Simulation summary

Crystal & Space group & Functional & Remark & Formation energy [eV per atom] \\
\hline
TiPdSi2 & P4/mmm & r2SCAN & - & -0.47 \\
ordered SnS0.5Se1.5 & R-3m & r2SCAN+rVV10 & doubtful: it includes the strain energy of another functional's geometry & -0.48 \\